barium lanthanum nickel arsenide (Ba2La2NiAs4) (space group P2/m) by r²SCAN → enthalpy of formation -1.33 eV per atom
tantalum vanadium germanide (TaVGe2) (space group P21), ISPIN = 1 by r²SCAN → enthalpy of formation -0.26 eV per atom
InZrN (space group P3m1) by r²SCAN → enthalpy of formation -1.14 eV per atom
lanthanum hafnium oxide (LaHfO) (space group P21/m) by r²SCAN → enthalpy of formation -2.01 eV per atom
nickel hafnium oxide (NiHf2O5) (space group P-1) by r2SCAN+U → enthalpy of formation -3.19 eV per atom
titanium niobium oxide (TiNb2O3) (space group P4/mmm) by r2SCAN+U → enthalpy of formation -2.40 eV per atom
yttrium niobium fluoride (YNbF6) (space group Pm) by r²SCAN → enthalpy of formation -3.71 eV per atom
BeB9O13(OH)3 (space group P1) by r²SCAN → enthalpy of formation -2.33 eV per atom
aluminum germanide (Al4Ge3) (space group I-4m2) by r²SCAN → enthalpy of formation 0.07 eV per atom
NiSc2O4 (space group P21/c) by r2SCAN+U → enthalpy of formation -3.11 eV per atom
Ca3TeSe2 (space group Cmcm) by r²SCAN → enthalpy of formation -1.98 eV per atom
Lu4Cu4Mn3FeSc4O20 (space group Pm) by r2SCAN+U → enthalpy of formation -2.83 eV per atom
K2Ba3Ta2Re2O13 (space group Cmcm) by r²SCAN → enthalpy of formation -2.65 eV per atom
lead iron oxide (Pb3Fe4O9) (space group R-3) by r2SCAN+U → enthalpy of formation -1.44 eV per atom
PtSi2P4 (space group P-3) by r2SCAN+rVV10 → enthalpy of formation -0.39 eV per atom
AgCu2SbO4 (space group C2/c) by r2SCAN+rVV10 → enthalpy of formation -0.93 eV per atom
lithium calcium nickel oxide (LiCa6Ni3O12) (space group R-3) by r²SCAN → enthalpy of formation -2.33 eV per atom
Ge3MoSe6 (space group P2/c) by r2SCAN+rVV10 → enthalpy of formation -0.27 eV per atom
Sb2S3 (space group Cmc21) by r2SCAN+rVV10 → enthalpy of formation -0.30 eV per atom [experimental value: Sb2S3 (amorphous): formation enthalpy = -147 kJ/mol (298 K)]
Ga2Sb2Se3 (space group R3m) by r2SCAN+D4 → enthalpy of formation -0.32 eV per atom
TlAsO3 (space group R-3) by r²SCAN → enthalpy of formation -1.25 eV per atom
barium samarium magnesium nitride (Ba2SmMgN3) (space group P-1) by r²SCAN → enthalpy of formation -0.90 eV per atom
Zn3Mo2N4 (space group P3m1) by r²SCAN → enthalpy of formation -0.37 eV per atom
CrB-type ScSi (space group Cmcm) by r²SCAN → enthalpy of formation -0.87 eV per atom